First-principles data

Within r2SCAN+rVV10, monoclinic Ba$_2$GeSe$_4$(10$\bar{1}$) (P2$_1$/m) is found to have a surface energy per unit area of 0.35 J/m^2.
theta-CuGa$_2$(101) was studied in r²SCAN, where its surface energy per unit area equals 0.81 J/m^2.
orthorhombic CsCuS$_4$(120) (P2$_1$2$_1$2$_1$) was studied in r²SCAN (remark: perhaps lowered by a distortion), where its surface energy per unit area equals 0.27 J/m^2.
Within r²SCAN, monoclinic PdSn$_7$W$_8$O$_{32}$(10$\bar{1}$) (C2) (remark: perhaps lowered by a distortion) is found to have a surface energy per unit area of 0.67 J/m^2.
The (010) surface of HfTi2N2 (Immm) was studied in r2SCAN+rVV10, where its surface energy per unit area equals 2.20 J/m^2.
Within r²SCAN, trigonal MnSnTeO$_6$(0001) (P321) is found to have a surface energy per unit area of 1.12 J/m^2.
Within r2SCAN+U+rVV10, orthorhombic manganese(II) orthovanadate(131) (Cmce) is found to have a surface energy per unit area of 0.96 J/m^2.
tetragonal ordered InAs$_{0.5}$P$_{0.5}$(110) (I$\bar{4}$2d) was studied in r2SCAN+rVV10, where its surface energy per unit area equals 0.76 J/m^2.
Within r²SCAN, monoclinic Ag$_2$ZnSiSe$_4$(110) (Pc) is found to have a surface energy per unit area of 0.24 J/m^2.
monoclinic ordered ZnSnAs$_{1.5}$P$_{0.5}$(010) (C2) was studied in r²SCAN, where its surface energy per unit area equals 0.81 J/m^2.
hexagonal TiPtAl(10$\bar{1}$2) (P6$_3$/mmc) was studied in GGA-PBEsol, where its surface energy per unit area equals 1.88 J/m^2.
Within r²SCAN, the (21-30) surface of Ba3AgN (P63/mmc) (remark: perhaps lowered by a distortion) is found to have a surface energy per unit area of 0.31 J/m^2.
tetragonal Fe$_3$Co$_4$Al(001) (P4/mmm) was studied in RPBE, where its surface energy per unit area equals 2.24 J/m^2.
monoclinic V$_{32}$N$_3$(20$\bar{3}$) (P2/m) was studied in r²SCAN, where its surface energy per unit area equals 2.69 J/m^2.
The (02-21) surface of Na4(O2)3 (Cc) was studied in r²SCAN, where its surface energy per unit area equals 0.41 J/m^2.
orthorhombic CsDyCdTe$_3$(130) (Cmcm) was studied in r2SCAN+rVV10, where its surface energy per unit area equals 0.39 J/m^2.
rhombohedral Hf$_2$V$_3$Co(01$\bar{1}$5) (R$\bar{3}$m) (no spin) was studied in r²SCAN, where its surface energy per unit area equals 2.70 J/m^2.
Within r2SCAN+rVV10, the (10-17) surface of InS (R3m) (remark: may be polar) is found to have a surface energy per unit area of 0.64 J/m^2.
orthorhombic Y$_2$AgTe(010) (Cmcm) was studied in r²SCAN, where its surface energy per unit area equals 0.31 J/m^2.
tetragonal Ag$_3$SiTe$_4$(114) (I$\bar{4}$2m) was studied in r2SCAN+rVV10, where its surface energy per unit area equals 0.39 J/m^2.
LTT La$_2$NiO$_4$(113) was studied in r²SCAN, where its surface energy per unit area equals 1.08 J/m^2.
Within r2SCAN+rVV10, cubic ordered Hg$_{0.75}$Cd$_{0.25}$Te(210) (P$\bar{4}$3m) is found to have a surface energy per unit area of 0.29 J/m^2.
monoclinic BaAu$_2$Bi$_2$(100) (P2$_1$/m) was studied in r2SCAN+rVV10, where its surface energy per unit area equals 0.62 J/m^2.
The (110) surface of NbW (Cmmm) was studied in r2SCAN+rVV10, where its surface energy per unit area equals 3.52 J/m^2.
monoclinic TiV$_2$O$_6$(201) (Cm) was studied in r2SCAN+U+rVV10 (remark: may be polar), where its surface energy per unit area equals 0.85 J/m^2.
rhombohedral ErTi$_2$Fe$_9$(01$\bar{1}$2) (R$\bar{3}$m) was studied in r²SCAN, where its surface energy per unit area equals 2.31 J/m^2.
tetragonal PtSnO$_4$(301) (I4$_1$md) was studied in r²SCAN (remark: may be polar), where its surface energy per unit area equals 1.84 J/m^2.
Within r²SCAN, monoclinic MnGa$_7$Al$_{24}$N$_{32}$(100) (Cm) is found to have a surface energy per unit area of 2.24 J/m^2.
The (0001) surface of Na2SO3 (P-3) was studied in r²SCAN, where its surface energy per unit area equals 0.35 J/m^2.
tetragonal GdRu$_4$Sn$_4$Sb$_2$(103) (I$\bar{4}$2m) was studied in r²SCAN, where its surface energy per unit area equals 1.37 J/m^2.
orthorhombic Sr$_3$Mg$_2$In$_9$(031) (Immm) was studied in r²SCAN, where its surface energy per unit area equals 0.66 J/m^2.
tetragonal BiCu$_2$O$_4$(211) (I4$_1$/a) was studied in r2SCAN+rVV10, where its surface energy per unit area equals 1.02 J/m^2.